Simulation summary

RPBE run on Tl₂Ag₂AsCl (Pmn2₁), [001] axis strained by +2%, remaining dimensions unchanged finished: N(E) within ~0.4 eV of EF = 0.113 states/eV per atom
GGA-PBE run on CrPtO₂ (C2/m), [001] axis strained by +3%, remaining dimensions unchanged finished: N(E) within ~0.4 eV of EF = 0.231 states/eV per atom, largest single-site spin moment (m_max) = 2.675 μB, total energy per atom referenced to zero strain = 15.80 meV per atom, stress along the uniaxial loading direction (positive for tension) = 14.78 GPa
PBE+D3(BJ) run on LiZr4N4Cl4 (R-3m), +0.75% biaxial strain in the (0001) plane finished: N(E) within ~0.4 eV of EF = 0.151 states/eV per atom, total energy per atom referenced to zero strain = 1.342 meV per atom, mean in-plane stress σ∥ (positive = tensile) = 1.853 GPa
LAK run on Sb₁₀Te₃ (R3̄m), -3% isotropic strain within the (0001) plane finished: N(E) within ~0.4 eV of EF = 0.218 states/eV per atom